Simulation summary

Crystal; Symmetry; Theory; Calculated least direct gap [eV]; Density [g/cm³]; Energy above competing phases [meV/atom]; experiment
Zn2SiO4; Pbca; DFT-HSE06; 4.61; 4.53; 54; Zn2SiO4 (willemite, R-3): band gap 5.4 eV, density 4 g/cm³ (specific gravity of mineral)